First-principles data

[r2SCAN meta-GGA] Mg4RhAu2Ag in R-3m, Rh_Mg (q = 0) (next to 3 Ag, 4 Au, 6 Mg and 1 Rh), calculated in a cell of 32 atoms: average nearest-neighbor outward relaxation at the defect site = -0.029 Å, maximum displacement of a host atom from its unrelaxed position = 0.123 Å
[DFT (PBEsol)] Pt4NiCu4 in I4/mmm: electronic density of states near the Fermi level (within about 0.2 eV) = 0.846 states/eV per atom, G_Hill = 65.95 GPa, Young's modulus (Voigt–Reuss–Hill average) = 180.2 GPa, elastic stiffness constant C11 = 328.6 GPa, elastic stiffness constant C12 = 155.4 GPa, elastic stiffness constant C13 = 199.5 GPa
[HSE06 hybrid DFT] Nb5WC3 in P3m1, Mo_W, on 1 of 4 sublattice sites: electronic density of states near the Fermi level (within about 0.4 eV) = 0.293 states/eV per atom
[r2SCAN meta-GGA] MgHf2Ir3 in P4/mmm, (101) surface, 6.0 Å film: E_vac − E_F = 3.81 eV
[r2SCAN meta-GGA] rhombohedral BaBiO3 in R-3, Y_Ba, on 1 of 6 sublattice sites: ΔE_sub = -1.46 eV
[N12] Ca4AgCuN2 in Amm2, (110) surface, 4.3 Å film (remark: doubtful: it includes the strain energy of another functional's geometry): surface energy σ = 1.20 J/m2
[PBEsol+DMFT] Ca4NiO6 in R-3c, Sc_Ca (8-fold site), 12.5% Sc-doped: long-time d-shell moment in the paramagnet (maximum over sites) = 0.957 μB, max. d-shell μ_inst = 1.331 μB
[SCAN] Fe3Co5 in P3m1, Au_Co (site 1 of 5), 20% Au-doped (remark: doubtful): cell spin magnetic moment = 15.65 μB
[MACE-MPA-0 (machine-learned potential)] Pd6SiSb2 in P-62m (remark: without LO-TO splitting): ω_max(Γ) = 310 cm^-1
[PET-MAD-S 1.6+D3(BJ) (machine-learned potential)] Ca4NBiSe in Cmcm, Bi_Se (q = 0), 28-atom host supercell, chemical potentials taken from the elemental phases: E_f = 2.21 eV
[HSE06 hybrid DFT] Sc2N, (001) film, about 7 Å thick, with Ga for the outermost Sc (remark: doubtful): E_vac − E_F = 2.96 eV
[r²SCAN+SOC] BaPt2GeBi in P21/m, (100) surface, 9.5 Å film: theoretical bandgap energy = 0.00 eV